Computed values

O-covered Ir(111) (0.25 ML, fcc sites, 2×2), Cl atom (bonded to Si; one of 2 alike) of intact adsorbed SiH2Cl2, coverage 0.98 per nm² by PBEsol ΔSCF on r²SCAN+rVV10 geometries (remark: not checked against measurements; at best metastable, as a reacted form is lower) → Cl 2p3/2 XPS chemical shift referenced to Cl bonded to Si in the free SiH2Cl2 molecule after addition of the adsorbate-free surface's work function -1.06 eV
Mg on B's site in free-standing monolayer h-BN by rev-vdW-DF2 (remark: depends on the cell's size; not checked against measurements) → formation energy when neutral (from hcp Mg and α-B) 5.45 eV
methyl-functionalized amorphous SiO2 (model of SiOCH) with 2.8 Si-CH3/nm² and 1.4 OH/nm², full inhibitor layer of pivalic acid (bound by tBuCOOH + OH* → C5H9O2* + H2O), 1.45 nm² cell, 0.7 molecules per nm² by r²SCAN+rVV10 (remark: another form might fill its gaps; one patch of a glass that a learned potential made; the slab may have a lower form; this layer may not form) → mean oxygen-silicon bond length to the surface 1.66 Å, mean Q_Bader of a molecule's largest adsorbed fragment -0.84 e, change in surface dipole moment per simulation cell from the uninhibited surface (positive when its positive end faces outward) 0.30 e Å
amorphous oxide of In and Zn in the atomic ratio 5:1, Zn atom (neighbours O at 1.87, 1.95, 2.01 and 2.08 Å; nearest metal In at 2.97 Å), defect-free, quenched sample 2 by LAK ΔSCF on r²SCAN geometries (remark: not checked against measurements; a learned potential made the glass) → Zn 2p chemical shift in binding energy, referenced to the average of all Zn sites in the defect-free film -0.31 eV
surface reaction SiI3CH3(a) → CH3(a) + SiI3(a) over Si-terminated PtSi(011) (axes b < a < c) by optB88-vdW//rev-vdW-DF2 (remark: not checked against measurements; a pose with a barely broken bond is lower) → reaction energy E_rxn, non-interacting separate adsorbates -1.36 eV
surface reaction CH2C(ads) + O(ads) → CHC(ads) + OH(ads) on Ru(0001) by harmonic transition-state theory on optB88-vdW//rev-vdW-DF2 (remark: the same calculation in rev-vdW-DF2 missed its lab check on barriers) → log10 k_fwd (s⁻¹ per site, unit coverages) at 200 °C -5.4, log10 k_fwd (s⁻¹ per site, unit coverages) at 300 °C -2.2, log10 k_fwd (s⁻¹ per site, unit coverages) at 400 °C 0.1, log10 of the reverse reaction rate per site in s⁻¹ at unit coverages and 300 °C 3.4
amorphous In-Ga-Zn oxide (In:Ga:Zn = 5:1:6), Zn atom (neighbours O at 1.91, 1.94 and 2.01 Å; H at 1.68 Å; nearest metal Zn at 2.91 Å; 1.68 Å from the defect) at interstitial H (charge -1; as H on metal; nearest metals Zn at 1.7 Å, In at 2.0 Å, In at 2.8 Å, In at 3.0 Å and Zn at 3.1 Å) by r2SCAN (remark: not checked against measurements; a learned potential made the glass; usually not the lowest form at this charge; without the cell's charged background, about 0.2 eV higher per unit of positive charge; with the core hole its sign may differ) → initial-state chemical shift of the Zn 1s binding energy from its mean in the defect-free film 0.32 eV, initial-state Zn 1s core-level shift (CLS) from the same atom's binding energy in the pristine structure 0.20 eV
reaction TaF5(g) + SiH4(g) → Ta(SiH3)F4(g) + HF(g) by transition-state theory with Eckart tunneling on PBE0-D3(BJ)//ωB97X-D3(BJ) (remark: not checked against measurements) → log10 k at 100 °C (high-pressure limit, k in cm³ molecule⁻¹ s⁻¹) -36.6, log10 k at 200 °C (high-pressure limit, k in cm³ molecule⁻¹ s⁻¹) -31.4, log10 k at 300 °C (high-pressure limit, k in cm³ molecule⁻¹ s⁻¹) -28.0, log10 k at 400 °C (high-pressure limit, k in cm³ molecule⁻¹ s⁻¹) -25.5